1. lutetium cobalt phosphide (Lu$_2$Co$_{12}$P$_7$) [P-6, no. 174]: DFT (r2SCAN) energy of formation -0.73 eV/atom